Calculated properties

Measurements on Zn2SiO4 (willemite, R-3) find a density of 4 g/cm³ (specific gravity). At the r2SCAN level, Zn2SiO4 (zinc silicate) [Fddd] shows a theoretical density of 4.99 g/cm³, a ΔE vs. competing phases of 94 meV/atom and a cohesive energy Ec of 4.88 eV per atom.